DFT results

MoAlB MAB phase [Cmcm], (010) surface | the study of adsorption in HSE06 (starting from r2SCAN's structures) | ΔE_H* (HSE06) -0.75 eV | ΔE_S* (HSE06) -2.14 eV | ΔΔE_ads(H − S) from HSE06 hybrid DFT 1.39 eV
Ga₆Mn₅ [C2/m], (100) facet | r2SCAN meta-GGA | surface energy 1.11 J/m^2